Calculated properties

Compound & Symmetry & System & Method & Result \\
\hline
rhombohedral Nb$_2$V$_3$Mo$_2$ & R$\bar{3}$m & - & r2SCAN & field gradient Vzz (Nb) -1.61 ×10²¹ V/m²; field gradient's asymmetry (Nb) 0.87; quadrupole coupling size (Nb) 12.4 MHz; highest NQR line (Nb) 1.94 MHz; field gradient Vzz (Mo) -1.12 ×10²¹ V/m²; field gradient's asymmetry (Mo) 0.46 \\
monoclinic Ba$_3$PtSn$_3$ & C2/m & 119Sn Mössbauer parameters & r2SCAN & mean isomer shift against CaSnO3 or SnO2 2.01 mm/s \\
orthorhombic Fe$_3$Rh & Immm & - & r2SCAN & field gradient Vzz (Rh) 1.34 ×10²¹ V/m²; field gradient's asymmetry (Rh) 0.05 \\
tetragonal YCuZnGa$_2$ & I$\bar{4}$m2 & - & r2SCAN & width of hyperbolic range 0.00 eV; mean interband ε2 from 800 to 2500 nm 21 \\